Computed values

| Crystal | Symmetry | Method | Volume per atom [Å^3/atom] |
|---|---|---|---|
| LaNO2Ti | Pmma | MACE-MPA-0 (machine-learned potential) | 12 |